At the DFT (r2SCAN) level, an O atom (bonded to 1 In, 1 Ga and 2 Zn; 3.29 Å from the defect) at interstitial H (charge +1; as a hydroxyl; nearest metals Zn at 2.3 Å, Zn at 2.4 Å, Ga at 2.5 Å, Ga at 2.8 Å and In at 3.2 Å) in amorphous InGaZnO4 (cooled at 270 K/ps) (remark: not checked against measurements; a learned potential made the glass; without the cell's charged background, about 0.2 eV higher per unit of positive charge; with the core hole its sign may differ) shows an initial-state O 1s core-level shift (CLS) from the mean O binding energy in the defect-free film of 1.11 eV and an initial-state contribution to the O 1s binding energy shift, referenced to the same atom with no defect present of 0.75 eV.
At the DFT (PBEsol) level, the band of the O-H stretch of hydrogen-bonded OH bonded to Si (one mode per cell) at the reacting site after the step O-H* + InMe3 → O-InMe2* + CH4 on α-cristobalite SiO2(101) with 4.9 single silanols per nm² (1.6 nm² cell) (remark: such values missed their lab check in r2SCAN+rVV10; the product may have lower forms) shows a band position (harmonic approximation) of 3193 cm^-1.